Within PBEsol on HSE06 geometries, N on O's site next to Y on Hf's site in monoclinic HfO2 (P21/c) (charge +3, spin 1/2, on the O site with 3 Hf at a mean 2.08 Å, about C1 symmetry) is found to have a N↑ − N↓ summed over all Hf atoms of 0.03 electrons, a N↑ − N↓ summed over all N atoms of 0.59 electrons, a N↑ − N↓ summed over all O atoms of 0.38 electrons and a N↑ − N↓ summed over all Y atoms of 0.00 electrons.